Crystal; System; Theory; Remark; Result
Mo(110) + 0.9 Br nm⁻² (terrace); etch step *Mo + *Br → MoBr(g) (the Mo is an adatom, and takes Br from the terrace), 1.12 nm² surface cell; rev-vdW-DF2//r2SCAN+rVV10; "not checked against measurements; the open-shell product is less sure"; "ΔE_rxn including desorption of the products 6.22 eV; product desorption energy 5.77 eV"
clean tungsten (110) surface; "reaction [C2H5O]* + HfI4 → I* + [C2H5O]HfI3 at a full inhibitor layer of ethanol (bound by EtOH → C2H5O* + ½ H2; 6.7 per nm²), 1.48 nm² supercell"; rev-vdW-DF2//r2SCAN+rVV10; not checked against measurements; energy change of reaction from isolated reactants to adsorbed products -0.62 eV
reaction PH* → H* + P* on Ni/Si-terminated NiSi(010) (axes b < a < c); -; r2SCAN+rVV10//rev-vdW-DF2; not checked against measurements; reaction energy at infinite separation of the adsorbed species -0.54 eV
OH-terminated amorphous SiO2 (4.1 OH nm⁻²); reaction O-H* + AsH3 → O-AsH2* + H2, 1.45 nm² supercell; optB88-vdW//r2SCAN+rVV10; "not checked against measurements; one patch of a glass that a learned potential made; the slab has a lower form"; "energy change of reaction from isolated reactants to adsorbed products 0.01 eV; energy of the separated products relative to the separated reactants 0.11 eV; desorption energy of the gaseous by-product 0.10 eV"
reaction Ru(PhEt)(chd)* → Ru(chd)* + PhEt* on Ru(10-15); PhEt: ethylbenzene, chd: 1,3-cyclohexadiene; optB88-vdW//rev-vdW-DF2; "this method puts whole depositions too far uphill; a bond is so stretched that an adsorbate may be little more than its pieces"; reaction energy at infinite separation of the adsorbed species -0.58 eV
amorphous Si4O5N2; reaction Si-O + H2O → Si-OH + H-O of one molecule with one Si-O bond, mean over 3 typical bonds; r2SCAN on r2SCAN+rVV10 geometries; "the same calculation in r2SCAN+rVV10 missed its lab check on reaction energies; a learned potential made the glass; at some sites the attacked bond doesn't fully break"; ΔE_rxn (vs. free molecule + empty glass, negative = favourable) 1.13 eV
the reaction Ru(chd)(CO)* → Ru(CO)* + chd* on Al-terminated RuAl(100); chd: 1,3-cyclohexadiene; r2SCAN+rVV10//rev-vdW-DF2; this method puts whole depositions too far uphill; reaction energy at infinite separation of the adsorbed species 1.11 eV
amorphous TiO2 with 4.1 OH per nm²; "reaction [C6H6N]* + MoCl5 → Cl* + [C6H6N]MoCl4 at a full inhibitor layer of aniline (bound by aniline + OH* → C6H6N* + H2O; 2.7 per nm²), 1.46 nm² cell"; HSE06-D3(BJ)//r2SCAN+rVV10; "not checked against measurements; in the adsorbed product the ligand only bridges to the surface; one patch of a glass that a learned potential made"; energy change of reaction from isolated reactants to adsorbed products -1.71 eV